* GaNi2W (space group P4/mmm): DFT-r2SCAN bulk modulus 223 GPa
* Co2ZrP2 (space group P-3m1): MACE-MPA-0 (machine-learned potential) bulk modulus 152 GPa
* Fe3Ir (space group P4/mmm): PET-OMat-S (machine-learned potential) bulk modulus 181 GPa
* Ta2LaSi2C (space group P4/mmm): MACE-MPA-0 (machine-learned potential) bulk modulus 151 GPa
* PbNb3O6 (space group P6_322): MACE-MPA-0 (machine-learned potential) bulk modulus 131 GPa
* Al3InS4F4 (space group P3m1): rVV10 bulk modulus 37 GPa
* AuBa2LiAs2 (space group P-6m2): N12 bulk modulus 45 GPa
* Cd2As2O7 (space group P-1): DFT-PBEsol bulk modulus 92 GPa
* NiPt2Hf (space group I4/mmm): DFT-HSE06 bulk modulus 228 GPa
* Ga2PSb (space group P3m1): DFT-r2SCAN bulk modulus 65 GPa
* RbKBa2Sb2 (space group P-6m2): DFT-PBEsol bulk modulus 24 GPa
* RhHfLiGe (space group F-43m): DFT-PBEsol bulk modulus 154 GPa
* AlW2V3 (space group P4/mmm): DFT-PBEsol bulk modulus 211 GPa
* TiNb7 (space group I4/mmm): HSEsol bulk modulus 179 GPa
* Co3PtNi2 (space group P2/m): PET-OMat-S (machine-learned potential) bulk modulus 174 GPa
* CoAu5 (space group Cmmm): PET-OMat-S (machine-learned potential) (remark: not the ground state) bulk modulus 133 GPa